Calculated properties

[DFT (r2SCAN)] hexagonal Ga2S3: electron effective mass = 0.28 m_e
[WC] zinc-blende MgSe (F-43m), +2.25% shear strain between [001] and [110]: electron effective mass = 0.18 m_e
[DFT-LDA] NaTlGeF6 (F-43m, no. 216) (remark: doubtful): electron effective mass = 1.03 m_e
[DFT (r2SCAN)] Zn3SnSi2O8 (C2/m): electron effective mass = 2.12 m_e